First-principles data

SrAuP in P-6m2, (11-20) surface, 4.3 Å film; MS1 (remark: doubtful: it includes the strain energy of another functional's geometry); specific surface energy 0.79 J m-2
YZr3Al8 in P3m1, Ti substituting for Zr (next to 12 Al, 3 Y and 1 Zr), 16.7% Ti; TPSS; DOS within ~0.4 eV of EF 0.444 states/eV per atom
Br4CoCu2 in #121, (101) face, t_film = 14.8 Å; HSE06; E_vac − E_CBM 3.79 eV
BCo6Ta2 in #225; PBEsol+DMFT; maximum dynamically screened moment of a d shell in the paramagnetic state 0.164 μ_B; maximum equal-time d-shell moment 1.416 μ_B; quasiparticle mass enhancement 1/Z 1.432